Simulation summary

HSE06 on r2SCAN geometries gives an O atom (bonded to 1 In and 3 Zn; 3.22 Å from the defect) at an O vacancy holding one H (charge +1; as H on metal; the missing O was bonded to 4 Zn; nearest metals Zn at 1.9 Å, Zn at 2.0 Å, Zn at 2.1 Å, Zn at 3.1 Å and Zn at 3.1 Å) in amorphous In-Zn-O with In:Zn = 1:5 (remark: such values missed their lab check; a learned potential made the glass) a ¹⁷O QCC (C_Q) of -1.70 MHz.
HSE06 on r2SCAN geometries predicts that an O atom (neighbours Ga at 1.82 Å (which has 4 O), In at 2.11 Å (5 O), In at 2.18 Å (5 O); 3.09 Å from the defect) at an O vacancy (charge 0; the missing O was bonded to 2 In and 1 Ga; nearest metals Zn at 1.5 Å, Ga at 1.8 Å, In at 2.2 Å, In at 2.4 Å and In at 3.7 Å) in amorphous indium gallium zinc oxide with an atomic ratio of In:Ga:Zn = 1:2:1 (remark: such values missed their lab check; a learned potential made the glass) has a ¹⁷O QCC (C_Q) of 6.64 MHz and an EFG asymmetry parameter η of 0.30.
DFT (r2SCAN) predicts that an O atom (bonded to 1 In, 1 Ga and 1 Zn at 1.85 to 2.04 Å) in amorphous In-Ga-Zn oxide (In:Ga:Zn = 1:4:1) (defect-free, quenched sample 6) (remark: such values missed their lab check; a learned potential made the glass) has a ¹⁷O QCC (C_Q) of 4.63 MHz and an EFG asymmetry parameter η of 0.38.
HSE06 on r2SCAN geometries predicts that an O atom (bonded to 4 In at 2.06 to 2.30 Å) in amorphous In-Zn oxide (In:Zn = 2:1) (defect-free, quenched sample 7) (remark: such values missed their lab check; a learned potential made the glass) has a ¹⁷O QCC (C_Q) of 1.88 MHz.
LAK on r2SCAN geometries predicts that an O atom (bonded to 2 In and 2 Zn; 2.54 Å from the defect) at an O vacancy (charge +2; the missing O was bonded to 2 In and 2 Zn; nearest metals Zn at 1.9 Å, In at 1.9 Å, Zn at 2.0 Å, In at 2.5 Å and Zn at 3.0 Å) in amorphous In-Zn-O with In:Zn = 1:2 (remark: such values missed their lab check; a learned potential made the glass; the sign means little, as η is near 1) has a ¹⁷O QCC (C_Q) of 2.05 MHz.
HSE06 on r2SCAN geometries gives an O atom (bonded to 1 In and 2 Ga at 1.83 to 2.16 Å) in amorphous In-Ga-O with In:Ga = 1:2 (undefected host, quenched structure no. 3) (remark: such values missed their lab check; a learned potential made the glass; the sign means little, as η is near 1) a ¹⁷O QCC (C_Q) of 4.67 MHz.
LAK on r2SCAN geometries predicts that an O atom (bonded to 3 Ga; 3.64 Å from the defect) at an O vacancy holding two H (charge +2; as one H on metal and a hydroxyl; the missing O was bonded to 2 Ga and 1 Zn; nearest metals Ga at 1.8 Å, Ga at 2.1 Å, Zn at 2.5 Å, Ga at 2.9 Å and Ga at 3.1 Å) in amorphous Ga-Zn-O with Ga:Zn = 5:1 (remark: such values missed their lab check; a learned potential made the glass) has a ¹⁷O QCC (C_Q) of 5.12 MHz.
HSE06 on r2SCAN geometries gives an O atom (bonded to 1 Ga and 2 Zn; 3.34 Å from the defect) at an O vacancy with one H 4.0 Å away (charge -1; as H on metal; the missing O was bonded to 1 Ga and 2 Zn; the metals nearest to the vacant site are Zn at 1.4 Å, Zn at 1.7 Å, Ga at 2.1 Å, Ga at 3.1 Å and Zn at 3.2 Å) in amorphous Ga-Zn-O with Ga:Zn = 1:2 (remark: such values missed their lab check; a learned potential made the glass; metals trap two of the electrons, and in HSE06 such forms are almost never as stable as charge +1) a ¹⁷O QCC (C_Q) of 4.91 MHz.